Simulation summary

1. F-covered AlN(0001) (3 F per 4 topmost Al), surface Al atom (bonded to 3 N, and to F of the adsorbate; 1.8 Å below the adsorbate-free surface's top heavy atom; one of 2 alike) beside intact adsorbed WF6, θ = 1.00 nm⁻²: HSE06 ΔSCF on r2SCAN+rVV10 geometries (remark: its lab check passed, but had no case like this; the slab has an unscreened polarization field; the slab's own field lowers the top's lines by roughly 0.55 eV against the substrate's; its calibration, in a metal, may not carry over; a bond of the surface opens) core-level Al 2p3/2 binding energy (from the vacuum level of the adsorbate-free surface, calibrated to one measured line) 80.59 eV
2. bare Al(111), surface Al atom (bonded to 8 Al, and to F of the adsorbate; 0.1 Å above the adsorbate-free surface's top heavy atom) beside the adsorbed product of the step WF5* → WF4* + F* (earlier: WF6 dissociates at its bond to F), coverage 0.91 per nm²: r2SCAN ΔSCF on r2SCAN+rVV10 geometries (remark: its lab check passed, but had no case like this; not fully relaxed in its magnetic state; may be in another magnetic state; the product may have lower forms) core-level Al 2p3/2 binding energy (from the Fermi level, calibrated to one measured line) 73.01 eV, core-level Al 2p3/2 binding-energy shift (relative to the substrate's own line) 0.36 eV, initial-state part of the Al 2p3/2 shift (relative to the substrate's own line) 0.34 eV, final-state (screening) part of the Al 2p3/2 shift (relative to the substrate's own line) 0.02 eV